monoclinic ZrO$_{2}$, beryllium-on-zirconium substitution (BeZr), charge -2, C1 symmetry, local vibrational mode: the 2nd highest of 2
functional: RPBE at r2SCAN's lattice
remark: its lab check passed, but had no case like this; may lie within the host's longitudinal optical band
harmonic frequency: 852 cm⁻¹

H$_{3}$PO$_{4}$-induced Si–O bond scission in Si(CH$_{3}$)(OH)$_{2}$–OSiH$_{3}$ (low-k OSG cluster model) in water, 2 extra explicit H2O, [etchant] = 1 M, associative pathway
functional: r2SCAN-D4/SMD//B3LYP-D4
remark: this method missed its lab check
Gibbs energy change ΔG for forming the prereaction complex from the separated reactants at 25 °C: 6.7 kJ mol⁻¹
G(TS1) − G(separated reactants) for Si–O formation at 25 °C: 64.6 kJ mol⁻¹
ΔG(INT) vs. separated reactants (adduct, 25 °C): 57.3 kJ mol⁻¹
G(TS2) − ΣG(isolated reactants) for Si–O bond breaking with 3 H transfers at 25 °C: 71.9 kJ mol⁻¹
relative free energy of the product complex (PC) at 25 °C, with the sum of the isolated reactants set to zero: 14.3 kJ mol⁻¹

interstitial Si near the interface of Si4O5N2 on Si(001), 1.6 Å into the Si from interface 1, bonded to 5 Si at charge +2, bonded to 4 Si at charge -1
functional: HISS
remark: one site in one model; the defect moves or rebonds away from this site; the same calculation in HSE06 missed its lab check
defect level (+1/0) above E$_{V}$ of silicon: 0.52 eV

C (Fd-3m), Ru on C's site, charge +1, spin 1/2, about D2d symmetry, nucleus: C with 4 C at 1.52 to 1.56 Å, 2.57 Å from the atom with the most spin, mean of 4 alike
functional: DD-PBE0 on HSE06 geometries
A$_{iso}$(¹³C): 30.2 MHz
anisotropic ¹³C HFC A$_{aniso}$ (A∥ = A$_{iso}$ + 2A_aniso): 4.15 MHz
Voronoi spin population of the atom: 0.029 electrons

3C-SiC (F$\bar{4}$3m), lithium-on-silicon substitution (LiSi), q = -1, S = 2/2, without phonon–carrier scattering, n$_{def}$ = 1×10²⁰ cm⁻³
functional: r2SCAN + T-matrix and Boltzmann transport
remark: this method missed its lab check on dopants that give free carriers; the defect's scattering is probably a little low; leaves out scattering by the defect's spin or reorientation; may not be converged in the phonon mesh; rough, as its electronic state depends on the k-points
k$_{L}$ (T = 300 K, boundary scattering length 20 nm): 29.0 W/(m K)
k$_{L}$ (T = 300 K, boundary scattering length 100 nm): 62.6 W/(m K)
k$_{L}$ (T = 300 K, boundary scattering length 1000 nm): 113 W/(m K)

In_Si–H complex near the SiO$_{2}$/Si(001) interface (model 3), 3.4 Å from interface 1 on the Si side
functional: r²SCAN
remark: one site in one model; not checked against measurements
hydrogen binding energy referenced to the free atom for a Fermi level at the silicon valence band edge (positive when bound): 2.44 eV
E$_{b}$ vs. free H atom (E$_{F}$ at Si midgap, positive if bound): 2.06 eV
BE relative to gas-phase atomic H (E$_{C}$ − E$_{F}$ = 0 in Si, positive = favorable binding): 1.68 eV

Ge(100)-2×1 with the dangling bond of every dimer atom saturated by one H, etch step (*Ge)2(*GeH)Ge• + CHF3(g) → (*Ge)2(*GeH)GeF + CHF2(g) (the dangling bond taking F from CHF3), A$_{cell}$ = 1.28 nm²
functional: r2SCAN+rVV10
remark: this method missed its lab check on barriers; semilocal DFT tends to lower or remove radicals' barriers
barrier height ΔE‡ above the adsorbed pre-reaction complex: 1.43 eV
transition-state energy relative to the separated reactants: 1.22 eV
reverse activation energy relative to the adsorbed products: 0.85 eV
overall energy barrier (largest increase from any state to a subsequent one, including desorption): 1.43 eV

cubic GaSb (F$\bar{4}$3m), relaxed [111] tensile loading at a fixed hydrostatic pressure of 8 GPa, with the pressurized crystal as the stress and strain reference
functional: RPBE
true tensile stress at 15% strain: 13.0 GPa
true tensile stress at 17.5% strain: 13.8 GPa
true tensile stress at 20% strain: 13.9 GPa
true tensile stress at 22.5% strain: 13.6 GPa